LDA run on SnPb₂I₆ (No. 12) finished: volume per atom = 39.0 A^3/atom
HSE06 run on VMoGe4 (Cmmm) (remark: doubtful: it includes the strain energy of another functional's geometry) finished: formation enthalpy = -0.15 eV/atom